{"compound": "amorphous SiO2 with 4.1 OH/nm²", "system": "reaction O-H* + Ta(NtBu)(NMe2)3 → O-Ta(NtBu)(NMe2)2* + HNMe2 (Ta(NtBu)(NMe2)3 = (tert-butylimido)tris(dimethylamido)tantalum) at a full inhibitor layer of (dimethylamino)trimethylsilane (bound by SiMe3(NMe2) + H* → SiC3H9* + C2H7N; 2.8 per nm²), less one molecule per cell,, at a gas pressure of 10 Pa, in a 1.45 nm² simulation cell", "method": "transition-state theory on HSE06-D3(BJ)//r2SCAN+rVV10", "remark": "not checked against measurements; includes a rearrangement of the surface; one patch of a glass that a learned potential made; the slab has a lower form; with estimated vibrations", "log10 of the net rate per site in s⁻¹ at 150 °C, for this reaction in the absence of competing ones": 4.1, "log10 of the net rate per site in s⁻¹ at 250 °C, for this reaction in the absence of competing ones": 3.2, "log10 of the net rate per site in s⁻¹ at 350 °C, for this reaction in the absence of competing ones": 2.2}
{"compound": "bare Cu(111)", "system": "reaction Mo(PhEt)2 → C16H19Mo* + H* (by C-H scission; Mo(PhEt)2 = bis(ethylbenzene)molybdenum), 1.48 nm² cell, gas at 10 Pa", "method": "transition-state theory on r2SCAN+rVV10", "remark": "this method missed its lab check on sticking probabilities; a structure isn't fully relaxed; assumes that the H is carried off; crowded by its periodic images; the adsorbed molecule is an ion; the path was followed in a higher electronic state; the saddle may be that of another motion; with estimated vibrations", "log10 of the net rate per site in s⁻¹ at 150 °C, for this reaction in the absence of competing ones": -5.5, "log10 of the net rate per site in s⁻¹ at 250 °C, for this reaction in the absence of competing ones": -2.0, "log10 of the net rate per site in s⁻¹ at 350 °C, for this reaction in the absence of competing ones": -0.7, "log10 of the net rate per site in s⁻¹ at 450 °C, for this reaction in the absence of competing ones": -0.6}
{"compound": "bare W(110)", "system": "reaction C2F3O* → CF3* + CO* at a full inhibitor layer of CF3COOH (bound by CF3COOH → C2OF3* + O* + ½ H2; 3.4 per nm²), 1.48 nm² cell", "method": "transition-state theory on rev-vdW-DF2//r2SCAN+rVV10", "remark": "r2SCAN+rVV10 missed its lab check on layers' densities and losses; faster ways of decomposing weren't searched; the product can fall back, so it assumes a further step that takes 1 s; the products may lie far above their lowest places; with estimated vibrations", "log10 of the net rate per site in s⁻¹ at 150 °C, for this reaction in the absence of competing ones": -13.0, "log10 of the net rate per site in s⁻¹ at 250 °C, for this reaction in the absence of competing ones": -10.6, "log10 of the net rate per site in s⁻¹ at 350 °C, for this reaction in the absence of competing ones": -8.9}
{"compound": "amorphous HfO2 with 6.7 OH/nm²", "system": "reaction O-H* + GaMe3 → O-GaMe2* + CH4 (GaMe3 = trimethylgallium) at a full inhibitor layer of butanethiol (bound by BuSH + OH* → C4H9S* + H2O; 3.3 per nm²), less one molecule per cell,, at a gas pressure of 10 Pa, in a 1.19 nm² simulation cell", "method": "transition-state theory on r2SCAN+rVV10", "remark": "not checked against measurements; one patch of a glass that a learned potential made; with estimated vibrations", "log10 of the net rate per site in s⁻¹ at 150 °C, for this reaction in the absence of competing ones": -0.4, "log10 of the net rate per site in s⁻¹ at 250 °C, for this reaction in the absence of competing ones": -0.7, "log10 of the net rate per site in s⁻¹ at 350 °C, for this reaction in the absence of competing ones": -0.9}
{"compound": "clean TiN (100) facet", "system": "reaction NiCp2 → Ni(C5H5)* + C5H5* (NiCp2 = bis(cyclopentadienyl)nickel) at a full inhibitor layer of aniline (bound by aniline → C6H6N* + ½ H2; 4.5 per nm²), at a gas pressure of 10 Pa, in a 1.78 nm² simulation cell", "method": "transition-state theory on optB88-vdW//r2SCAN+rVV10", "remark": "not checked against measurements; from a constrained structure, not a true saddle; its electronic state is in doubt; the final products' energy is unknown; with estimated vibrations", "log10 of the net rate per site in s⁻¹ at 150 °C, for this reaction in the absence of competing ones": -87.1, "log10 of the net rate per site in s⁻¹ at 250 °C, for this reaction in the absence of competing ones": -70.4, "log10 of the net rate per site in s⁻¹ at 350 °C, for this reaction in the absence of competing ones": -59.1}
{"compound": "bare Ru(0001)", "system": "reaction C11H19O2* + H2O → Hthd + OH* at a full inhibitor layer of 2,2,6,6-tetramethyl-3,5-heptanedione (enol) (bound by Hthd → C11H19O2* + ½ H2; 1.9 per nm²), 1.57 nm² cell, gas at 10 Pa", "method": "transition-state theory on rev-vdW-DF2//r2SCAN+rVV10", "remark": "r2SCAN+rVV10 missed its lab check on layers' densities and losses; the loss may only thin the layer; the reference surface relaxed to a lower form", "log10 of the net rate per site in s⁻¹ at 150 °C, for this reaction in the absence of competing ones": 3.5, "log10 of the net rate per site in s⁻¹ at 250 °C, for this reaction in the absence of competing ones": 4.6, "log10 of the net rate per site in s⁻¹ at 350 °C, for this reaction in the absence of competing ones": 4.6, "log10 of the net rate per site in s⁻¹ at 450 °C, for this reaction in the absence of competing ones": 4.5}